First-principles data

| Crystal | Space group | Case | Functional | Remark | Result |
|---|---|---|---|---|---|
| NO on S's site in free-standing monolayer 2H-MoS2 | - | - | dielectric-dependent range-separated hybrid r²SCAN | the same atoms are lower as another defect; such values missed their lab check | transition level above valence band (+1/0) 0.21 eV; transition level below conduction band (+1/0) 2.55 eV; transition level relative to the vacuum level (+1/0) -6.45 eV; transition level above valence band (0/-1) 1.47 eV; transition level below conduction band (0/-1) 1.28 eV; transition level relative to the vacuum level (0/-1) -5.19 eV |
| MoCl(a) → Mo(a) + Cl(a) dissociation step on the Si-terminated Mo5Si3(110) facet | - | - | harmonic transition-state theory on rev-vdW-DF2 | this method missed its lab check on barriers | log10 of the forward rate constant in s⁻¹ (200 °C) -3.2; log10 of the forward rate constant in s⁻¹ (300 °C) -0.5; log10 of the forward rate constant in s⁻¹ (400 °C) 1.4; log10 of the backward rate constant in s⁻¹ (300 °C, per site at unit coverages) 5.3 |
| amorphous TiO2 with 4.1 OH per nm² | - | reaction O-[C4H12NSi]* + Hf(NMe2)4 → O-Hf(NMe2)3* + [C4H12NSi]NMe2* (Hf(NMe2)4 = tetrakis(dimethylamido)hafnium) at a full inhibitor layer of bis(dimethylamino)dimethylsilane (bound by SiMe2(NMe2)2 + H* → SiC4H12N* + C2H7N; 2.0 per nm²), less one molecule per cell,, 1.46 nm² cell | HSE06-D3(BJ)//r²SCAN+rVV10 | not checked against measurements; from a constrained structure, not a true saddle; one patch of a glass that a learned potential made; the true top may be higher | transition-state energy (relative to the separated reactants) -0.27 eV; activation barrier (from the adsorbed state) 1.73 eV |
| In-substituted wurtzite Al0.83Sc0.17N (8.33% cation-site substitution) | - | zero pressure, one Al36Sc8In4N48 SQS | DFT (r2SCAN) | - | static permittivity perpendicular to c (at fixed strain) 8.96; static permittivity along c (at fixed strain) 11.18 |
| amorphous In-Ga mixed oxide with a molar In-to-Ga ratio of 1:5 | - | O atom (bonded to 3 Ga; 2.52 Å from the defect) at an O vacancy holding two H (charge +2; as one H on metal and a hydroxyl; the missing O was bonded to 3 Ga; nearest metals Ga at 2.0 Å, Ga at 2.2 Å, Ga at 2.6 Å, Ga at 3.2 Å and Ga at 3.4 Å) | DFT (r2SCAN) | not checked against measurements; a learned potential made the glass; without the cell's charged background, about 0.2 eV higher per unit of positive charge; with the core hole its sign may differ | initial-state O 1s binding-energy shift (relative to its element's mean in the defect-free film) 0.62 eV; initial-state O 1s binding-energy shift (relative to the same atom without the defect) 0.56 eV |
| a-Si3N4 with an areal density of 4.3 per nm² for NH2 and 4.3 per nm² for NH | - | reaction N-[C2H6ClSi]* + MoO2Cl2 → N-MoOCl2(O[C2H6ClSi])* at a full inhibitor layer of dichlorodimethylsilane (bound by SiMe2Cl2 + H* → SiC2H6Cl* + HCl; 2.6 per nm²), 1.16 nm² slab cell, gas phase at 10 Pa | transition-state theory on r²SCAN+rVV10 | not checked against measurements; an unconfirmed saddle; its edge-sharing tetrahedra may be unusually reactive; one patch of a glass that a learned potential made; the slab has a lower form; with estimated vibrations | log10 of the net rate per site in s⁻¹, ignoring competing reactions (250 °C) -15.9; log10 of the net rate per site in s⁻¹, ignoring competing reactions (400 °C) -12.8; log10 of the net rate per site in s⁻¹, ignoring competing reactions (550 °C) -11.0 |
| first transition state in the aqueous cleavage of the Si-O bond of Si(OH)3-OSiH3 (a cluster model of SiO2) by F⁻ with NH4⁺ | - | 3 further explicit waters, etchant at 1 mol/L, its parts already together, associative path; at this point: Si-F forms | ωB97M-V/SMD//B3LYP-D4 | - | Si-O Wiberg bond order (bond to the leaving group) 0.64; intrinsic atomic orbital charge on the central Si 1.89 e; intrinsic atomic orbital charge on the leaving O -1.03 e; Si-F Wiberg bond order (forming bond) 0.24 |
| Mo substituting for Si at the coincidence interface of tetragonal MoSi2(110) with N-terminated wurtzite AlN(000-1) | - | interface supercell with 4:9 surface cells, twist 0.1°, AlN strain components -2.8% and -3.1%, 1 antisite atom per 0.71 nm² | RPBE | the same calculation in r2SCAN missed its lab check; an idealized interface, with no sites tried inside the AlN; the conductor would break within itself first; the fracture surfaces are metastable | Rice-Wang change in the work of separation per antisite atom (negative if embrittling) (antisite atom on the MoSi2 fracture surface) -0.76 eV |
| t-phase HfO2 (space group P42/nmc) with 12.5 cation% Y and 12.5 cation% Nb | - | zero pressure, one Hf24Y4Nb4O64 SQS | r²SCAN+rVV10 | the tetragonal cell is distorted, and is tetragonal only on average | density 9.345 g/cm³; effective polar phonon frequency 224 cm-1 |
| amorphous Ti42C17N41 with one Ti atom replaced by Re | - | mean of the per-site values | DFT (r2SCAN) | not checked against measurements; a learned potential made the glass; sites were chosen for an easy hop of the host's atom | binding energy to a neighbouring Ti vacancy (positive if they attract) 0.11 eV; barrier to hop into a neighbouring Ti vacancy 1.99 eV; activation energy of the vacancy hop relative to Ti's own (barrier difference less binding) 0.48 eV |
| Ta2O5 in non-crystalline form | - | reaction Ta-O + H2O → Ta-OH + H-O of one molecule with one Ta-O bond, for cleavage of one 1.85 Å bond selected for a low transition-state energy, where the attacked Ta has 5 O neighbors and the departing O has 2 Ta neighbors, with an Ta–O–Ta angle of 134° | r²SCAN on r²SCAN+rVV10 geometries | not checked against measurements; a learned potential made the glass; other bonds change too; the search is unsure in glasses with a metal | energy of the molecule beside the bond before it reacts (relative to the free gas and the empty glass) -0.79 eV |
| gas-phase reaction AlH2(EtCp) → AlH2(cyclo[C(CH2)CHCHCHCH]) + CH3 | - | - | r²SCAN+rVV10//PBE0-D3(BJ) | not checked against measurements | reaction enthalpy at 298 K 283.9 kJ/mol |
| In atom adsorbed on free-standing defective graphene with a tetravacancy, one C and its first-neighbour shell being absent | - | landing site, 68 atoms in the sheet supercell | r²SCAN+rVV10 | - | work function (on the atom's side) 4.44 eV |
| ZrF4 adsorbed on Si-terminated ZrSi2(021) (axes c < a < b) | - | - | RPBE//rev-vdW-DF2 | the same calculation in rev-vdW-DF2 missed its lab check | adsorption energy (negative if bound) 0.11 eV; formation energy (against Zr(s), HF(g) and H2(g)) -6.37 eV |
| ordered Hf0.5Zr0.5O2 | P-1, No. 2 | interstitial Ta, ordered compound, μi set to the pure elements | r²SCAN with HSE06 band edges | a lower state may be missing; an unsure finite-size correction; not checked against measurements | formation energy with Fermi level in mid gap 1.91 eV; most stable charge with Fermi level in mid gap 4 e |
| hydroxylated (111) surface of MgO with 13.1 bridging OH nm⁻² | - | reaction O-H* + MgCp2 → O-Mg(C5H5)* + CpH (first ligand exchange), periodic surface cell, 0.91 nm² | r²SCAN+rVV10 | crowded by its periodic images | H-C distance at the transition state (a bond that the reaction forms) 1.32 Å; Mg-O distance at the transition state (a bond that the reaction forms) 1.97 Å; O-H distance at the transition state (a bond that the reaction breaks) 1.39 Å; Mg-C distance at the transition state (a bond that the reaction breaks, shortest of 5) 2.96 Å; Mg-C distance at the transition state (a bond that the reaction breaks, longest of 5) 3.68 Å; lower bound on the transition state's imaginary frequency 823 cm-1 |